HISS gives the (11-20) surface of In3GaTe4 (space group R-3m) (6.4 Å film) a density of electronic states g(E) within roughly 0.2 eV on either side of the Fermi level of 0.126 states/eV per atom. HSE06 gives a neutral Ti vacancy in titanium aluminum niobium carbide (TiAlNb2C4) (space group P-1, no. 2) (32-atom cell, from the pure elements) (remark: doubtful: it includes the strain energy of another functional's geometry) an E_f of 8.31 eV. MS1 gives a (100)-oriented surface of yttrium rhodium arsenide (YRh2As2) (space group P4/nmm, no. 129) (4.2 Å film) a workfunction of 4.23 eV. HSE06 predicts that Zn substituting for Ti in A15 Ti3Ir (space group Pm-3n) (8.33% Zn) has a density of electronic states g(E) within roughly 0.4 eV on either side of the Fermi level of 0.774 states/eV per atom. r2SCAN gives Ga at the Ge position (site 1 of 3) in Co6HfGe4Si2 (space group P312, no. 149) (1 in 12) a substitutional energy of -0.14 eV. HISS gives intermetallic Nb2FePd (space group P4/mmm, no. 123) a computed VBM–CBM gap of 0.00 eV. In experiments on bulk SnCs2Cl2I2 (I4/mmm), the optical gap is 2.62 eV (powder, diffuse reflectance). HSE06 predicts that a (100)-oriented surface of SnCs2Cl2I2 (space group I4/mmm, no. 139) (11.1 Å film) has a computed VBM–CBM gap of 2.93 eV. MEAM (force field) predicts that a (10-10)-oriented surface of intermetallic Ag5Cu4 (space group P31m, no. 157) (4.1 Å film) has a surface energy σ of 0.98 J m⁻². r2SCAN predicts that the (100) surface of Y5SiSe4 (space group I4/m) (4.5 Å film) has a workfunction of 2.76 eV. TASK predicts that a (110)-oriented surface of francium selenide (Fr2Se3) (space group Cmc21, no. 36) (6.5 Å film) has an ionization potential (IP) of 3.57 eV. r2SCAN predicts that CsGdSe2 (space group R-3m) has a net magnetic moment μ of 1.75 μ_B/atom. r2SCAN predicts that a (010)-oriented surface of Sc6AsS5 (space group C2/m, no. 12) (11.0 Å film) has a density of electronic states g(E) within roughly 0.2 eV on either side of the Fermi level of 0.457 states/eV per atom. PET-OMat-S (machine-learned potential) predicts that a neutral H interstitial in YTi2Rh2 (space group I4/mmm) (25-atom cell, from the pure elements) has an E_f of 0.02 eV. HSE06 predicts that Si at the Al position (site 3 of 4) in intermetallic ScHf3Al8 (space group P3m1, no. 156) (1 in 24) has a density of electronic states g(E) within roughly 0.4 eV on either side of the Fermi level of 0.295 states/eV per atom. optB88-vdW predicts that Ge substituting for Sb in Hf2CSb (space group R-3m) (1 in 7) (remark: doubtful: it includes the strain energy of another functional's geometry) has a substitutional energy of -0.32 eV. HSE06 gives a (010)-oriented surface of Zn3Hg2S2Te3 (space group Imm2, no. 44) (6.4 Å film) a computed minimum direct band gap of 1.233 eV.